Calculated properties

r²SCAN run on MgFe₃C in Pm3̄m (remark: doubtful) finished: bulk modulus K = 143 GPa
PBEsol run on Cs₂HfCl₄Br₂ in C2/m finished: bulk modulus K = 12 GPa
MACE-MPA-0 (machine-learned potential) run on Sc₄Mn₄Si₃Ge in Pm finished: bulk modulus K = 88 GPa
MACE-MPA-0 (machine-learned potential) run on ordered SrAs₂.₅P₀.₅ in Cm finished: bulk modulus K = 45 GPa